According to AM05, V4GaGe (P4/mmm) (-2% biaxial strain in the (001) plane) has a near-Fermi-level density of states (DOS, window half-width ≈ 0.2 eV) of 0.728 states/eV per atom, an elastic strain energy of 11.99 meV atom⁻¹ and a direction-averaged in-plane stress σ_ip (positive for tension) of -7.301 GPa. According to optB88-vdW, Fe2CoPtNi2 (P4mm) (-2.4% biaxial strain in the (110) plane, other dimensions held) has a near-Fermi-level density of states (DOS, window half-width ≈ 0.2 eV) of 1.010 states/eV per atom, a spin polarization ratio near the Fermi energy of -56.67 % and a largest on-site spin moment of 2.612 Bohr magnetons. At the PBEsol level, Y2ScAg3 (P4/mmm) (on the lattice of Y2ScCu3) shows a near-Fermi-level density of states (DOS, window half-width ≈ 0.2 eV) of 0.723 states/eV per atom, a Drude plasma energy ħω_p averaged over directions of 5.147 eV, an ω_p (basal plane) of 5.459 eV, a bare c-axis plasma frequency ω_p,c of 4.458 eV, a direction-averaged resistivity scaling figure of merit (ρ_0λ) of 10.04 10⁻¹⁶ Ω m² and a product of resistivity and electron mean free path in the ab plane of 9.060 10⁻¹⁶ Ω m². At the LDA level, Ti3Co2Ag3 (P-62m) shows a near-Fermi-level density of states (DOS, window half-width ≈ 0.2 eV) of 0.677 states/eV per atom.